Simulation summary

Q: What does PBEsol ΔSCF on r²SCAN+rVV10 geometries give for a C atom (in a molecule with no bond to the surface; bonded to 2 H, N and C) of intact adsorbed (3-aminopropyl)triethoxysilane on non-crystalline SiO₂ carrying 4.1 OH per nm² of surface (surface coverage 0.69 nm⁻²) (remark: not checked against measurements; one small patch, and a learned potential made the glass; the surface is metastable, as it has a lower form)?
A: The core-level C 1s binding-energy shift (relative to C bonded to 2 H, N and C in gaseous APTES) is 0.39 eV.

Q: What does RPBE ΔSCF on r²SCAN+rVV10 geometries give for a C atom (in CH3; bonded to 3 H, and to 3 Mo of the surface; one of 2 alike) of the adsorbed product of the step AlMe2* → AlMe* + Me* (earlier: AlMe3 monomer dissociates at its bond to Me) on clean (110) surface of molybdenum (surface coverage 0.89 nm⁻²) (remark: not checked against measurements; the product may have lower forms)?
A: The C 1s binding energy shift relative to C bonded to 3 H and Al in gas-phase trimethylaluminum, with the work function of the adsorbate-free surface added is -0.76 eV.

Task: estimate the HSE06 ΔSCF on r²SCAN+rVV10 geometries result for a C atom (bonded to 3 H and C; one of 2 alike) of intact adsorbed iPrOH on bare α-Al2O3(0001) (coverage 0.73 per nm²) (remark: not checked against measurements).
Answer: core-level C 1s binding-energy shift (relative to C bonded to 3 H and C in gaseous iPrOH) -0.30 eV

Task: estimate the r²SCAN ΔSCF on r²SCAN+rVV10 geometries result for a C atom (in C3H9Si; bonded to 3 H and Si; C-Si 1.88 Å) of the adsorbed product of the step SiMe3(NMe2) → SiMe3* + NMe2* on bare bixbyite In2O3(111) (coverage 0.56 per nm²) (remark: not checked against measurements; the product may have lower forms).
Answer: C 1s core-level shift relative to C bonded to 3 H and one Si in gas-phase SiMe3(NMe2) -0.15 eV, initial-state shift ΔE_init(C 1s) relative to C bonded to 3 H and Si in a free Me3SiNMe2 molecule 0.94 eV and core-hole screening contribution to the C 1s BE shift with respect to C bonded to 3 H and one Si in the free Me3SiNMe2 molecule -1.09 eV

Task: estimate the HSE06 ΔSCF on r²SCAN+rVV10 geometries result for a C atom (bonded to 3 H and In; C-In 2.18 Å) of intact adsorbed InMe3 on clean monoclinic HfO₂(1̄11) surface (surface coverage 0.76 nm⁻²) (remark: not checked against measurements).
Answer: E_B(C 1s) − E_B(C 1s, C bonded to 3 H and In in gas-phase InMe3) -0.61 eV

Task: estimate the HSE06 ΔSCF on r²SCAN+rVV10 geometries result for a C atom (in C3H9Si; bonded to 3 H and Si; one of 3 alike) of the adsorbed product of the step O-H* + SiMe3(NMe2) → O-SiMe3* + HNMe2 on Si(100)-(2×1) with every dimer capped by one OH and one H, the OH groups aligned on one side of the row (surface coverage 0.85 nm⁻²) (remark: not checked against measurements; the product may have lower forms).
Answer: C 1s core-level shift relative to C bonded to 3 H and one Si in gas-phase SiMe3(NMe2) -1.09 eV

Q: What does PBEsol ΔSCF on r²SCAN+rVV10 geometries give for a C atom (bonded to 3 H and C) of intact adsorbed EtCOOH on clean (111) surface of copper (surface coverage 1.14 nm⁻²) (remark: not checked against measurements; the hole is probably overscreened in this small cell; a charge-transfer final state, so the main line may lie higher)?
A: The C 1s XPS chemical shift from C bound to 3 H and one C in gas-phase CH3CH2COOH, with the work function of the surface before adsorption added is -0.20 eV.

Task: estimate the PBEsol ΔSCF on r²SCAN+rVV10 geometries result for a C atom (bonded to 3 F and C) of intact adsorbed CF3COOH on clean (0001) surface of ruthenium (surface coverage 0.99 nm⁻²) (remark: not checked against measurements).
Answer: ΔBE(C 1s) vs. C bonded to 3 F and C in CF₃COOH(g) after adding Φ of the adsorbate-free surface -2.86 eV

Q: What does r²SCAN ΔSCF on HSE06 geometries give for a C atom (bonded to 1 H at 1.08 Å and 3 Si at 1.86 to 1.88 Å; bonded to the added H; 3.9 Å into the 4H-SiC from the interface at the Si face (0001) of 4H-SiC) (the higher in binding energy of 2 such) at a Si vacancy with added 4 H (charge 0; 3.2 Å into the 4H-SiC from the interface at the Si face (0001) of 4H-SiC) in a stack of SiO₂/4H-SiC structure with polar interfaces (remark: atoms' shifts narrowly missed their lab check; one small model of the interface)?
A: The ΔBE(C 1s) vs. the interior average of defect-free 4H-SiC is 0.09 eV.

Q: What does r²SCAN ΔSCF on r²SCAN+rVV10 geometries give for a C atom (in C4H10NSi; bonded to 2 H, N and C; one of 2 alike) of reacted SiH3(NEt2) (split into C4H10NSi (on Ir) and 3 × H (on Ir)) on clean (111) surface of iridium (surface coverage 0.98 nm⁻²) (remark: not checked against measurements; other products may be lower; the hole is probably overscreened in this small cell; a charge-transfer final state, so the main line may lie higher)?
A: The core-level C 1s binding-energy shift (relative to C bonded to 2 H, N and C in gaseous SiH3(NEt2), after adding the adsorbate-free surface's work function) is -0.22 eV and the final-state (screening) part of the C 1s shift (relative to C bonded to 2 H, N and C in gaseous SiH3(NEt2), after adding the adsorbate-free surface's work function) is -1.58 eV.

Task: estimate the PBEsol ΔSCF on r²SCAN+rVV10 geometries result for a C atom (bonded to 2 C and N) of intact adsorbed aniline on bare β-Si₃N₄ (0001) surface (surface coverage 0.67 nm⁻²) (remark: not checked against measurements; the surface is metastable, as it has a lower form).
Answer: C 1s CLS (ref. C bonded to N and 2 C in gaseous aniline) -0.16 eV

Task: estimate the PBEsol ΔSCF on r²SCAN+rVV10 geometries result for a C atom (in CH3; bonded to 3 H, and to Si of the surface) of reacted ZnMe2 (split into CH3Zn (on Ni and Si) and CH3 (on Si)) on clean (010) face of orthorhombic NiSi (Pnma, shortest axis b) (surface coverage 0.89 nm⁻²) (remark: not checked against measurements; the thin slab distorts; the surface is metastable, as it has a lower form; other products may be lower).
Answer: core-level C 1s binding-energy shift (relative to C bonded to 3 H and Zn in gaseous ZnMe2, after adding the adsorbate-free surface's work function) -1.38 eV

Task: estimate the r²SCAN ΔSCF on r²SCAN+rVV10 geometries result for a C atom (bonded to 2 H, C and S) of intact adsorbed BuSH on clean C54-TiSi₂(001) slab (surface coverage 0.64 nm⁻²) (remark: not checked against measurements; the thin slab distorts; the surface is metastable, as it has a lower form).
Answer: core-level C 1s binding-energy shift (relative to C bonded to 2 H, C and S in gaseous BuSH, after adding the adsorbate-free surface's work function) -1.77 eV, initial-state part of the C 1s shift (relative to C bonded to 2 H, C and S in gaseous BuSH, after adding the adsorbate-free surface's work function) 0.77 eV and final-state (screening) part of the C 1s shift (relative to C bonded to 2 H, C and S in gaseous BuSH, after adding the adsorbate-free surface's work function) -2.54 eV

Q: What does PBEsol ΔSCF on r²SCAN+rVV10 geometries give for a C atom (bonded to 3 H and Al; one of 2 alike) of intact adsorbed AlMe2Cl on clean amorphous InGaZnO₄ surface (surface coverage 0.86 nm⁻²) (remark: not checked against measurements; one small patch, and a learned potential made the glass; at best metastable, as a reacted form is lower)?
A: The C 1s XPS chemical shift vs. gas-phase Al(CH3)2Cl (its C bonded to 3 H and Al) is -0.95 eV.

Task: estimate the r²SCAN ΔSCF on r²SCAN+rVV10 geometries result for a C atom (bonded to 3 H and N) of intact adsorbed MeNH2 on adsorbate-free (111) surface of CoSi₂ with Si/Co/Si as its top three atomic layers (surface coverage 0.91 nm⁻²) (remark: not checked against measurements).
Answer: core-level C 1s binding-energy shift (relative to C bonded to 3 H and N in gaseous MeNH2, after adding the adsorbate-free surface's work function) -0.08 eV, initial-state part of the C 1s shift (relative to C bonded to 3 H and N in gaseous MeNH2, after adding the adsorbate-free surface's work function) 2.31 eV and final-state (screening) part of the C 1s shift (relative to C bonded to 3 H and N in gaseous MeNH2, after adding the adsorbate-free surface's work function) -2.39 eV

Task: estimate the RPBE ΔSCF on r²SCAN+rVV10 geometries result for a C atom (in C8H10O2Ru; bonded to 3 H and C; one of 2 alike) of the adsorbed product of the step Ru(dmbd)(CO)3 → Ru(dmbd)(CO)2* + CO* (dmbd = 2,3-dimethylbutadiene) on clean (111) surface of aluminum (surface coverage 0.91 nm⁻²) (remark: not checked against measurements; the product may have lower forms).
Answer: core-level C 1s binding-energy shift (relative to C bonded to 3 H and C in gaseous Ru(dmbd)(CO)3, after adding the adsorbate-free surface's work function) -1.74 eV

Task: estimate the RPBE ΔSCF on r²SCAN+rVV10 geometries result for a C atom (bonded to 3 H and N; one of 2 alike) of intact adsorbed 1,3-dimethylimidazol-2-ylidene on bare TiN (100) substrate (surface coverage 0.86 nm⁻²) (remark: not checked against measurements; the hole is probably overscreened in this small cell).
Answer: core-level C 1s binding-energy shift (relative to C bonded to 3 H and N in gaseous IMe, after adding the adsorbate-free surface's work function) -1.55 eV

Q: What does r²SCAN ΔSCF on r²SCAN+rVV10 geometries give for a C atom (in C6H17N2OZr; bonded to 2 H, N and C; one of 2 alike) of the adsorbed product of the step O-Zr(NEtMe)3* + H2O → O-Zr(NEtMe)2(OH)* + HNEtMe (earlier: Zr(NEtMe)4 binds at O-H and loses NEtMe as HNEtMe) on hydroxylated monoclinic ZrO2(-111), with 4.5 bridging OH per nm² (coverage 0.75 per nm²) (remark: not checked against measurements; the product may have lower forms)?
A: The core-level C 1s binding-energy shift (relative to C bonded to 2 H, N and C in gaseous Zr(NEtMe)4) is -0.30 eV, the initial-state part of the C 1s shift (relative to C bonded to 2 H, N and C in gaseous Zr(NEtMe)4) is 0.39 eV and the final-state (screening) part of the C 1s shift (relative to C bonded to 2 H, N and C in gaseous Zr(NEtMe)4) is -0.69 eV.

Q: What does PBEsol ΔSCF on r²SCAN+rVV10 geometries give for a C atom (bonded to 3 H and Si; one of 3 alike) of intact adsorbed SiMe3(NMe2) on bare AlN(10-10) (coverage 1.08 per nm²) (remark: not checked against measurements; at best metastable, as a reacted form is lower)?
A: The C 1s core-level shift relative to C bonded to 3 H and one Si in gas-phase SiMe3(NMe2) is -0.61 eV.